First-principles data

CaHf3N4 in P6_3/mmc, #194, neutral point defect V_Ca, supercell of 48 atoms | PBEsol | near-Fermi-level density of states (DOS, window half-width ≈ 0.4 eV) 0.211 states/eV per atom
Nb2W2Mo3 in C2/m | OFR2 | near-Fermi-level density of states (DOS, window half-width ≈ 0.2 eV) 0.495 states/eV per atom